With r2SCAN+U, we obtain for double perovskite Sr2CoUO6 an average volume per atom of 13.8 Å³ per atom.
With r2SCAN+U, we obtain for KLuTi2O6 in Pmc21 an average volume per atom of 11.4 Å³ per atom.